Calculated properties

Task: estimate the r2SCAN result for an In atom (bonded to 4 O; to 5 O without the defect; 2.02 Å from the defect) at an O vacancy (charge 0; the missing O was bonded to 2 In and 2 Zn; nearest metals Zn at 1.6 Å, Zn at 1.7 Å, In at 2.0 Å, In at 2.3 Å and Ga at 3.3 Å) in amorphous indium gallium zinc oxide with an atomic ratio of In:Ga:Zn = 5:1:3 (remark: such values missed their lab check, which had only other elements; a learned potential made the glass; the structure isn't a minimum in HSE06).
Answer: ¹¹⁵In quadrupolar coupling constant C_Q 194 MHz and EFG asymmetry parameter η 0.72

Task: estimate the B3LYP-D4/C-PCM with no outer waters result for [Co(C3H4N2)2(H2O)4]³⁺(aq) (octahedral, singlet, ligand bound by 2 ring N, protonated at ring N ×2; ligand, in any protonation state: imidazole).
Answer: O–H bond length for the most positively charged H 0.975 Å, zero-point energy 669.5 kJ mol⁻¹ and co-ordination number of the cobalt centre 6

Task: estimate the HSE06 on r²SCAN geometries result for an In atom (with a share of the trapped electrons; neighbours O at 2.11, 2.16, 2.24 and 2.26 Å; nearest metal In at 2.98 Å; 3.97 Å from the defect) at interstitial H (charge -1; as a hydroxyl; nearest metals Zn at 2.7 Å, In at 2.7 Å, Zn at 2.8 Å, Zn at 3.1 Å and Zn at 3.1 Å) in amorphous InZnO_x (In/Zn = 1/2) (remark: such values missed their lab check, which had only other elements; a learned potential made the glass; it may ionize in a larger cell; metals trap two of the electrons, and in HSE06 such forms are almost never as stable as charge +1; includes a lasting rearrangement of the glass).
Answer: ¹¹⁵In quadrupolar coupling constant C_Q 293 MHz and EFG asymmetry parameter η 0.49

Task: estimate the RPBE//r²SCAN+rVV10 result for S-covered Mo(211) at a coverage of 1.0 S atoms/nm², starting from the clean surface (0.97 nm² cell) (remark: r2SCAN+rVV10 missed its lab check on level shifts; r2SCAN+rVV10's magnetism here may be an artefact).
Answer: E_vac − EF 4.00 eV and Φ(modified) − Φ(unmodified) 0.07 eV

Task: estimate the r2SCAN result for an O atom (bonded to 2 Ga and 1 Zn; 3.19 Å from the defect) at an O vacancy holding one H (charge -1; as H on metal; the missing O was bonded to 3 Ga and 1 Zn; nearest metals Ga at 1.5 Å, Ga at 1.8 Å, Zn at 2.2 Å, Ga at 2.4 Å and Zn at 3.4 Å) in amorphous indium gallium zinc oxide with an atomic ratio of In:Ga:Zn = 1:4:1 (remark: not checked against measurements; a learned potential made the glass; it may ionize in a larger cell; metals trap two of the electrons, and in HSE06 such forms are almost never as stable as charge +1; without the cell's charged background, about 0.2 eV higher per unit of positive charge; with the core hole its sign may differ).
Answer: initial-state O 1s core-level shift (CLS) from the mean O binding energy in the defect-free film -0.79 eV and initial-state oxygen 1s core-electron binding energy minus that of the same atom without the defect 0.03 eV

Q: What does PBEsol on HSE06 geometries give for Ir on Zr's site in monoclinic ZrO2 (space group P21/c) (charge +3, spin 2, about C1 symmetry, nucleus: Zr with 7 O at 2.04 to 2.26 Å, 3.23 Å from the atom with the most spin) (remark: not a gapped ground state in this method)?
A: The Voronoi atomic spin population ρ is 0.004 electrons.

Task: estimate the HSE06 ΔSCF result for an O atom (bonded to 4 Hf at 2.05 to 2.37 Å; 2.3 Å from the defect's centre; 2.4 Å into the amorphous HfO2 from the interface) at interstitial H (charge -1; 3.5 Å into the amorphous HfO2 from the interface) in a stack of amorphous Al2O3 with an amorphous HfO2 overlayer (remark: atoms' shifts narrowly missed their lab check; one small model of the interface; includes a wider rearrangement of the stack).
Answer: O 1s binding energy shift relative to the average inside the defect-free amorphous HfO2 0.16 eV

Q: What does RPBE on r²SCAN geometries give for Ga diffusion via vacancies in dititanium nitride (space group #136) (on Ti's site, paired with a vacancy of Ti) (remark: not checked against measurements; activation energies built on it missed their lab check)?
A: The energy barrier for migration parallel to [001] is 2.18 eV, the upper bound on the 3D migration barrier is 2.32 eV and the highest transition-state energy among the impurity hops, referenced to the ground-state impurity–vacancy complex is 2.18 eV.

Task: estimate the PBEsol on rescaled r²SCAN geometries result for a freestanding 1.89-nm-thick (001)-oriented thin film of diplatinum silicide (space group #139) (13 atomic layers, both faces Si-terminated, 300 K, current along [010]) (remark: not checked against measurements).
Answer: ballistic conductance per unit width 10.6 G₀/nm, ballistic conductance per unit area 0.437 ×10¹⁵ S/m², ballistic conductance per area normalized to the bulk value 0.875 and bulk-normalized conductivity (CRTA, same τ as bulk) 0.544

Task: estimate the HSE06 result for diffusion of interstitial Co in alpha-alumina (space group #167) (path: the lowest for long-range travel along one line, charge +3) (remark: a change of spin could lower the barrier; not checked against measurements).
Answer: Em 2.60 eV and ΔVm (> 0 if the migration barrier rises under compression) 5.8 Å^3

Q: What does rev-vdW-DF2 give for Co(tmeda)(C2H4)Cl adsorbed on Co(0001) (tmeda: tetramethylethylenediamine) (remark: a bond is so stretched that an adsorbate may be little more than its pieces; some starts fell apart, so it may be short-lived)?
A: The net adsorbate charge (Bader partitioning of the electron density) is -0.60 e, the work function change upon adsorption at one adsorbate per 1.33 nm² is -1.71 eV and the maximum harmonic vibrational wavenumber of the adsorbate is 3038 cm-1.

Q: What does r2SCAN give for an In atom (bonded to 5 O and 1 H; to 5 O without the defect; 1.98 Å from the defect) at an O vacancy holding one H (charge -1; as H on metal; the missing O was bonded to 1 In, 1 Ga and 1 Zn; nearest metals Ga at 1.5 Å, In at 1.8 Å, Zn at 2.1 Å, In at 3.6 Å and In at 3.6 Å) in amorphous indium gallium zinc oxide with an atomic ratio of In:Ga:Zn = 2:1:1 (remark: not checked against measurements; a learned potential made the glass; it may ionize in a larger cell; metals trap two of the electrons, and in HSE06 such forms are almost never as stable as charge +1; without the cell's charged background, about 0.2 eV higher per unit of positive charge; with the core hole its sign may differ)?
A: The initial-state In 1s core-level shift (CLS) from the mean In binding energy in the defect-free film is -0.23 eV and the initial-state indium 1s core-electron binding energy minus that of the same atom without the defect is -0.20 eV.

Task: estimate the PBEsol ΔSCF on r²SCAN+rVV10 geometries result for a Si atom (in SiH3; bonded to 3 H, and to O of the surface) of the adsorbed product of the step O-H* + SiH3(NiPr2) → O-SiH3* + HNiPr2 on hydroxylated anatase TiO2(001) at a terminal OH coverage of 4.7 nm⁻² (coverage 0.78 per nm²) (remark: its lab check passed, but had no case like this; the real surface's full reconstruction is left out; the product may have lower forms).
Answer: Si 2p3/2 core ionization energy (relative to the vacuum level of the surface with no adsorbate, calibrated using one experimental peak) 106.59 eV

Q: What does RPBE + harmonic transition-state theory on rescaled rev-vdW-DF2 geometries and vibrations give for inward transport of oxygen atoms at the (111)-oriented palladium surface (the most weakly bound atom of an adsorbed layer of 5.0 O atoms/nm² (3 per cell), with the others left on the surface, from its most stable site on the surface to that up to 2.15 Å deep) (remark: not checked against measurements)?
A: The lg(k/s⁻¹) at 200 °C is 1.6, the lg(k/s⁻¹) at 300 °C is 3.6 and the lg(k/s⁻¹) at 400 °C is 4.9.

Task: estimate the LDA on rescaled PBEsol geometries result for the Co solute atom at the (111) surface of rhodium (space group #225) (unreconstructed, with the B step (close-packed, with a triangular microfacet), on the vicinal (332) surface with terraces 12.3 Å wide, one Co per 8.0 Å of step, with Co in place of a top-layer Rh atom at the step's foot).
Answer: local magnetic moment on Co 1.3 μB

Task: estimate the HSE06 ΔSCF on r²SCAN geometries result for a Si antisite on the C site paired with N on the C site in 4H-silicon carbide (4H polytype, charge +1, on the C site with 4 Si at 1.89 Å and the C site with 4 Si at 1.88 to 1.90 Å, atom: Si with 4 Si at 2.14 to 2.16 Å, part of the defect) (remark: such values missed their lab check; the frozen core may make Si's shifts 10 to 20% too large).
Answer: Si 2p XPS chemical shift vs. the mean of all silicon sites in the defect-free crystal -2.64 eV

Task: estimate the transition-state theory on rev-vdW-DF2//r²SCAN+rVV10 result for the reaction O-In(NMe2)2* + H2O → O-In(NMe2)(OH)* + HNMe2 (co-reactant's ligand exchange; following O-H* + In(NMe2)3 → O-In(NMe2)2* + HNMe2; the grafted In is bonded to one O and one OH of the surface) on hydroxylated wurtzite ZnO(0001), with 5.6 bridging OH per nm² (1.08 nm² cell) (remark: r2SCAN+rVV10 missed its lab check on barriers; a barrierless path may exist; the polar slab has an unscreened field; the products lie above the transition state; the reference surface relaxed to a lower form).
Answer: log10 k (s⁻¹) for barrier crossing starting from an intermediate, 100 °C 10.9, log10 k (s⁻¹) for barrier crossing starting from an intermediate, 200 °C 11.3, log10 k (s⁻¹) for barrier crossing starting from an intermediate, 300 °C 11.7 and log10 k (s⁻¹) for barrier crossing starting from an intermediate, 400 °C 11.9

Q: What does HSE06 on r²SCAN geometries give for an O atom (bonded to 3 Ga; 3.44 Å from the defect) (the higher in coupling of 2 such) at an O vacancy (charge +2; the missing O was bonded to 3 Ga; nearest metals Ga at 2.1 Å, Ga at 2.2 Å, Ga at 3.0 Å, Ga at 3.1 Å and Ga at 3.3 Å) in amorphous Ga2O3 (remark: such values missed their lab check; a learned potential made the glass)?
A: The ¹⁷O quadrupole coupling constant (C_Q) is 5.40 MHz.

Task: estimate the PBEsol result for polar orthorhombic Hf0.5Zr0.5O2 (space group 29) with cation-site Na at 6.25% and compensating O vacancies on 4.69% of the O sublattice (stress-free, one quasi-random Hf15Zr15Na2O61 cell) (remark: not checked against measurements).
Answer: lattice parameter a 5.215 Å, lattice parameter b 5.046 Å and cell length c 5.097 Å

Task: estimate the G0W0@ωB97X-D3(BJ)//ωB97X-D3(BJ) result for gaseous MoO2H2 (name: dihydridodioxomolybdenum) (remark: not checked against measurements).
Answer: electron binding energy of occupied level 7, numbered downward from the highest with degenerate levels taken together 14.9 eV, electron binding energy of occupied level 8, numbered downward from the highest with degenerate levels taken together 15.3 eV and electron binding energy of occupied level 9, numbered downward from the highest with degenerate levels taken together 28.8 eV

Q: What does rev-vdW-DF2//r²SCAN+rVV10 give for the ligand transfer Cl* + Sn(acac)2 → acac* + SnCl(acac), which hands acac to a top Ni atom (originally bonded to 5 Cl) on NiCl2 (10-14) (1.44 nm² cell) (remark: r2SCAN+rVV10 missed its lab check on barriers; a higher saddle may lie on the way; a lower path may exist; crowded by its periodic images; no saddle was found; the barrier may be largely the molecule's release from another site)?
A: The overall energy barrier, desorption included (largest energy rise from any state to any later state) is 1.14 eV.

Task: estimate the HSE06 ΔSCF on r²SCAN geometries result for interstitial Ga paired with In on the Ga site in wurtzite gallium nitride (charge +3, atom: N with 3 Ga at 1.92 to 1.94 Å and 1 In at 2.10 Å, 2.1 Å from the defect) (remark: such values missed their lab check).
Answer: EB(N 1s) − EB(N 1s, perfect crystal) 0.82 eV

Task: estimate the HSE06 on r²SCAN geometries result for tantalum-doped rutile GeO2 (P42/mnm), 6.25% Ge-site substitution, 2.2×10²¹ cm⁻³ (periodic array of neutral dopants, at the undoped r2SCAN lattice, no spin-orbit coupling) (remark: not checked against measurements).
Answer: mean energy of the second-lowest majority-spin Ta d level in the conduction band relative to the VBM 6.47 eV, lower edge of the second-lowest majority-spin Ta d resonance in the conduction band relative to the valence band maximum 6.42 eV, maximum energy of the second-lowest majority-spin Ta d level within the conduction band above the VBM 6.50 eV, filling of the second majority-spin Ta d level counted up from the lowest, in the conduction band 0.0 % and share on Ta of the second-lowest majority-spin Ta d level in the conduction band 79 %

Q: What does LAK on r²SCAN geometries give for bulk GaSb (F-43m) in which 1.56% of the gallium sites are occupied by carbon (impurity density 2.7×10²⁰ cm⁻³) (periodic array of neutral dopants, at the undoped r2SCAN+rVV10 lattice, no spin-orbit coupling) (remark: not checked against measurements)?
A: The calculated forbidden energy gap of the dopant-free host is 0.761 eV.